First-principles data

Formula, System, Functional, Quadrupole coupling eQVzz/h of ²⁷Al [MHz], Net spin on the atom (in its Voronoi cell) [electrons]
w-AlN, "Zr–Zr complex (Zr_Al–Zr_Al), charge +1, spin 1/2, about Cs symmetry, nucleus: Al with 4 N at 1.88 to 1.89 Å, 3.19 Å from the atom with the most spin, mean of 2 alike", DD-PBE0 on HSE06 geometries, 2.52, 0.003